1. TaNbRu4Co2 in P4/mmm, neutral Nb-on-Ta antisite, 32-atom cell: DFT (r2SCAN) average nearest-neighbor outward relaxation at the defect site 0.002 Å, greatest distance moved by any host atom 0.004 Å
2. YPo in Fm-3m, neutral Y on the Po site (Y_Po), 32-atom cell: DFT (r2SCAN) average nearest-neighbor outward relaxation at the defect site -0.140 Å, greatest distance moved by any host atom 0.140 Å
3. LiCa₂TcH₆ in Fm-3m, neutral Tc on the Li site (Tc_Li), 40-atom cell: hybrid DFT (HSE06) average nearest-neighbor outward relaxation at the defect site -0.046 Å, greatest distance moved by any host atom 0.046 Å
4. K₂HF in R-3m, neutral vacancy on the K sublattice (V_K), 52-atom cell: DFT (r2SCAN) average nearest-neighbor outward relaxation at the defect site 0.231 Å, greatest distance moved by any host atom 0.255 Å
5. Cu₂FeSnS₄ (CFTS) in P-42m, neutral vacancy on the Fe sublattice (V_Fe), 32-atom cell: DFT (PBEsol) average nearest-neighbor outward relaxation at the defect site -0.041 Å, greatest distance moved by any host atom 0.145 Å
6. Ba₂Sr₂Cu in P4/mmm, neutral vacancy on the Ba sublattice (V_Ba) (12-fold site), 30-atom cell: DFT (r2SCAN) average nearest-neighbor outward relaxation at the defect site -0.036 Å, greatest distance moved by any host atom 0.206 Å
7. TaWSe₃Te in P-6m2, neutral vacancy on the Se sublattice (V_Se) (site 3 of 3), 36-atom cell: r2SCAN+rVV10 average nearest-neighbor outward relaxation at the defect site -0.001 Å, greatest distance moved by any host atom 0.085 Å
8. MgLa₂Sn₉ in P4/mmm, neutral Mg on the Sn site (Mg_Sn) (site 2 of 4), 24-atom cell: DFT (r2SCAN) average nearest-neighbor outward relaxation at the defect site -0.001 Å, greatest distance moved by any host atom 0.124 Å
9. Y₂Nb₂C₃ in P-1, neutral Y on the Nb site (Y_Nb), 35-atom cell: DFT (r2SCAN) average nearest-neighbor outward relaxation at the defect site 0.154 Å, greatest distance moved by any host atom 0.202 Å
10. YAuSi in P31m, neutral vacancy on the Y sublattice (V_Y), 27-atom cell: DFT (r2SCAN) average nearest-neighbor outward relaxation at the defect site -0.068 Å, greatest distance moved by any host atom 0.385 Å
11. HfNbRh₆ in P4/mmm, neutral Hf on the Rh site (Hf_Rh) (site 1 of 2), 32-atom cell: DFT (r2SCAN) average nearest-neighbor outward relaxation at the defect site 0.046 Å, greatest distance moved by any host atom 0.163 Å
12. BaMg₂Sb₂ in C2/c, neutral Mg on the Sb site (Mg_Sb), 40-atom cell: DFT (r2SCAN) average nearest-neighbor outward relaxation at the defect site -0.060 Å, greatest distance moved by any host atom 0.854 Å
13. Nb₂WSe₂Te₄ in P3m1, neutral W on the Te site (W_Te) (site 4 of 4), 36-atom cell: r2SCAN+rVV10 average nearest-neighbor outward relaxation at the defect site -0.224 Å, greatest distance moved by any host atom 0.224 Å
14. CrPd₆Sn in P4/mmm, neutral vacancy on the Pd sublattice (V_Pd) (next to 8 Pd and 4 Sn), 32-atom cell: DFT (r2SCAN) average nearest-neighbor outward relaxation at the defect site -0.045 Å, greatest distance moved by any host atom 0.053 Å
15. AgNi₂IO₆ in R3, neutral Ni on the Ag site (Ni_Ag), 40-atom cell: DFT (PBEsol) average nearest-neighbor outward relaxation at the defect site -0.179 Å, greatest distance moved by any host atom 0.188 Å
16. MnFe9CoPt in P4mm, neutral Fe vacancy (site 3 of 6), 24-atom cell: DFT (r2SCAN) average nearest-neighbor outward relaxation at the defect site -0.050 Å, greatest distance moved by any host atom 0.285 Å